Q: What does r²SCAN+rVV10 give for polar orthorhombic (Pca21) HfO2 ((111) film at +1% biaxial strain, single domain, axis 1 the long one and 3 along the polarization as counted from fluorite) (remark: not checked against measurements)?
A: The effective piezoelectric coefficient d33,f of a clamped film along the film normal is -1.46 pm/V.